Calculated properties

[GGA-PBEsol] cubic NpPd3: density of electronic states g(E) within roughly 0.4 eV on either side of the Fermi level = 1.859 states/eV per atom, max. atomic spin moment ms = 3.165 Bohr magnetons [experimental value: ordered moment = 2 μB (cubic, for Np, sublattice magnetization, constant up to 45 K)]
[r2SCAN+SOC] Ca2YCu9 (space group C2/m, #12): density of electronic states g(E) within roughly 0.4 eV on either side of the Fermi level = 0.482 states/eV per atom
[rMS-RPBEl] Ti3InS6 (space group R-3, #148): density of electronic states g(E) within roughly 0.4 eV on either side of the Fermi level = 0.377 states/eV per atom
[SOGGA11] Ba4AuGa (space group P4/mmm, #123): density of electronic states g(E) within roughly 0.4 eV on either side of the Fermi level = 0.967 states/eV per atom
[TM] Hf3NbCN2 (space group I4mm): density of electronic states g(E) within roughly 0.4 eV on either side of the Fermi level = 0.417 states/eV per atom
[HSE] HfZr4C5 (space group I4/mmm, #139), neutral vacant carbon site (VC) (next to 4 Hf and 2 Zr), 50-atom supercell: density of electronic states g(E) within roughly 0.4 eV on either side of the Fermi level = 0.103 states/eV per atom
[GGA-PBEsol] Ba4Pd3 (space group I-43d, #220), gold-on-palladium substitution (AuPd), site fraction 1/12: density of electronic states g(E) within roughly 0.4 eV on either side of the Fermi level = 0.555 states/eV per atom
[TM] Nb3W5 (space group Im-3m): density of electronic states g(E) within roughly 0.4 eV on either side of the Fermi level = 0.539 states/eV per atom